{"formula": "RuAl", "sg": "Pm-3m", "case": "(5 5 -1) face, unreconstructed stepped surface with (110) terraces, edge termination favoured by PBEsol at midpoint chemical potentials, minimum coordination number 7 (on Al), Al-enriched by 0.5 atoms per period vs. bulk and terraces", "xc": "LDA on rescaled PBEsol geometries", "remark": "not checked against measurements", "WF [eV]": 4.9}
{"formula": "Al-doped, O-deficient tetragonal ZrO2 (P42/nmc) with Al on 6.25% of cation sites and compensating vacancies on 1.56% of O sites", "case": "polar-phase (111) in-plane lattice, ε∥ = +2%, this phase in its lowest-energy epitaxial orientation, single quasirandom Zr30Al2O63 supercell", "xc": "DFT-PBEsol", "remark": "not checked against measurements; the tetragonal cell is distorted, and is tetragonal only on average", "smallest pseudocubic lattice constant [Å]": 5.085, "intermediate edge length of the pseudocubic cell [Å]": 5.088, "max(apc, bpc, cpc) [Å]": 5.214}
{"formula": "the reaction NH3* + Cl* → NH2* + HCl* on Si-terminated MnP-type RhSi(011) (axes b < a < c)", "xc": "harmonic transition-state theory on RPBE//rev-vdW-DF2", "log10 of the reverse rate constant in s⁻¹ at 300 °C, per site at unit coverages": 12.6}
{"formula": "Ru", "sg": "P63/mmc", "case": "vacancy-mediated sodium diffusion, occupying the Ru lattice site, associated with a missing Ru atom", "xc": "DFT (r2SCAN)", "remark": "not checked against measurements", "barrier to long-range 3D migration [eV]": 2.22, "highest saddle-point energy for solute jumps, relative to the most stable solute–vacancy pair [eV]": 0.40, "solute–vacancy binding energy (positive = attractive) [eV]": 0.48}
{"formula": "amorphous InGaZnO4", "case": "Zn atom (bonded to 4 O; 3.43 Å from the defect) at an O vacancy (charge 0; the missing O was bonded to 3 In and 1 Ga; nearest metals In at 1.8 Å, In at 2.0 Å, In at 2.2 Å, Ga at 2.4 Å and Ga at 3.3 Å)", "xc": "DFT (r2SCAN)", "remark": "not checked against measurements; a learned potential made the glass; with the core hole its sign may differ", "initial-state zinc 1s core-electron binding energy minus its mean value in the film without defects [eV]": 0.09, "Zn 1s binding energy shift without final-state effects, relative to the same atom in the absence of the defect [eV]": 0.04}
{"formula": "Ca-Ge codoped zincblende GaN with 16.7% and 16.7% of the cations replaced, respectively", "case": "zero stress, one Ga32Ca8Ge8N48 special quasirandom structure (SQS)", "xc": "DFT-PBEsol", "remark": "not checked against measurements", "lattice parameter a [Å]": 4.606}
{"formula": "clean NiSi(010) surface (indexed in Pnma with b as the shortest axis)", "case": "O atom (in Cl3OW; bonded to W, and to Si of the surface) of reacted WOCl4 (split into Cl3OW (on Ni and Si) and Cl (on Si)), coverage = 0.89/nm2", "xc": "RPBE ΔSCF on r2SCAN+rVV10 geometries", "remark": "not checked against measurements; the thin slab distorts; the surface is metastable, as it has a lower form; other products may be lower", "O 1s binding energy shift relative to O bonded to W in gas-phase WOCl4 (work function of the adsorbate-free surface added) [eV]": -3.41}
{"formula": "amorphous mixed oxide of indium, gallium and zinc in the atomic proportions 1:3:2", "case": "Ga atom (bonded to 4 O; 3.49 Å from the defect) at interstitial H (charge -1; as a hydroxyl; nearest metals Zn at 2.3 Å, Ga at 2.4 Å, Ga at 2.4 Å, In at 2.8 Å and In at 3.2 Å)", "xc": "LAK on r2SCAN geometries", "remark": "such values missed their lab check; a learned potential made the glass; metals trap two of the electrons, and in HSE06 such forms are almost never as stable as charge +1; includes a lasting rearrangement of the glass", "⁷¹Ga C_Q [MHz]": -16.0}
{"formula": "a-Si3N4 with coverages of 4.3 nm⁻² for F and 4.3 nm⁻² for NH", "case": "etch step (*N)2SiF2 + HF(g) + H2O(g) → (*N)SiF3 + *NH + H2O(g) (HF breaking the Si-N back bond, with H2O as the proton's relay; once the site has reacted with 1 HF), 1.16 nm² slab cell, reaction at the Si with starting bonds of 1.58 and 1.58 Å to F and 1.72 and 1.74 Å to N, of which the 1.72 Å one is cleaved", "xc": "RPBE//r2SCAN+rVV10", "remark": "r2SCAN+rVV10 missed its lab check on barriers; its edge-sharing tetrahedra may be unusually reactive; one patch of a glass that a learned potential made; one site of one small amorphous model; the saddle covers only part of the step; the surface is metastable, as it has a lower form", "Ea (from the adsorbed state) [eV]": 1.36, "ΔE‡ measured from the separated reactants [eV]": 0.85, "reverse barrier height measured from the adsorbed product state [eV]": 1.69}
{"formula": "bare Mo(110)", "case": "reaction MoCl5 → MoCl4* + Cl* at a full inhibitor layer of benzotriazole (bound by benzotriazole → C6H5N3*; 2.0 per nm²), less one molecule per cell,, 1.54 nm² cell, gas at 10 Pa", "xc": "transition-state theory on rev-vdW-DF2//r2SCAN+rVV10", "remark": "not checked against measurements; an upper limit; other bonds change too; with estimated vibrations", "log10 of the site-normalised net rate (s⁻¹) at 250 °C, parallel reactions not considered": 4.1, "log10 of the site-normalised net rate (s⁻¹) at 400 °C, parallel reactions not considered": 4.1, "log10 of the site-normalised net rate (s⁻¹) at 550 °C, parallel reactions not considered": 4.0}
{"formula": "SiI2CH2CHCH2* → SiICH2CHCH2* + I* on the Si-terminated NiSi2(111) surface", "xc": "optB88-vdW//rev-vdW-DF2", "remark": "not checked against measurements", "ΔrE for separately adsorbed species [eV]": -0.27}
{"formula": "Gd-doped, O-deficient tetragonal HfO2 (P42/nmc) with Gd on 12.5% of cation sites and compensating vacancies on 3.12% of O sites", "case": "zero stress, one Hf28Gd4O62 special quasirandom structure (SQS)", "xc": "r2SCAN+rVV10", "remark": "the tetragonal cell is distorted, and is tetragonal only on average", "cell volume divided by the number of cation sites [Å³]": 33.62}
{"formula": "MgO", "sg": "Fm-3m", "case": "1/2[1-10](110) slip, 3% tensile strain normal to the plane, including the work done against the constant normal stress", "xc": "DFT (r2SCAN)", "magnitude of the slip vector [Å]": 2.973}
{"formula": "hydroxylated wurtzite ZnO(0001), with 5.6 bridging OH per nm²", "case": "reaction O-H* + Zr(NMe2)4 → O-Zr(NMe2)3* + HNMe2 (first ligand exchange), 1.08 nm² cell", "xc": "RPBE//r2SCAN+rVV10", "remark": "not checked against measurements; other bonds change too; the polar slab has an unscreened field", "reaction energy ΔE, separated reactants → separated products [eV]": -0.91, "reaction energy from separated reactants to adsorbed products, before desorption [eV]": -0.79, "desorption energy of the gaseous product [eV]": -0.12}
{"formula": "reaction of the silicon oxynitride model cluster Si(OSiH3)(NH2)2-NHSiH3 with HF and H3O⁺ in water to break the Si–N bond", "case": "3 extra explicit H2O, [preassociated etchant] = 1 M, associative mechanism", "xc": "PBE0-D3(BJ)/SMD//B3LYP-D4", "remark": "this method missed its lab check; probably overstates the barrier, as another protonated group would leave first; ωB97M-V's Si-N barriers are far below those from measured etch rates", "Gibbs energy of activation at 25 °C taken as the largest increase from the reactants or any preceding minimum [kJ mol⁻¹]": 25.9, "log10 of the pseudo-first-order Eyring rate constant per bond in s⁻¹ at 25 °C and 1 mol/L preassociated etchant": 8.3}
{"formula": "clean TiN(100) surface", "case": "reaction [C4H9S]* + MoCl5 → Cl* + [C4H9S]MoCl4 at a full inhibitor layer of butanethiol (bound by BuSH → C4H9S* + ½ H2; 5.6 per nm²), less one molecule per cell,, surface cell area 1.78 nm², p = 10 Pa", "xc": "transition-state theory on rev-vdW-DF2//r2SCAN+rVV10", "remark": "not checked against measurements; from a constrained structure, not a true saddle; other bonds change too; the adsorbed precursor is ionized, so this holds only at about one per cell; the reference layer relaxed to a lower form; the top may be a constrained point on the way into the layer; with estimated vibrations", "log10 of the site-normalised net rate (s⁻¹) at 250 °C, parallel reactions not considered": -2.0, "log10 of the site-normalised net rate (s⁻¹) at 400 °C, parallel reactions not considered": -1.8, "log10 of the site-normalised net rate (s⁻¹) at 550 °C, parallel reactions not considered": -1.6}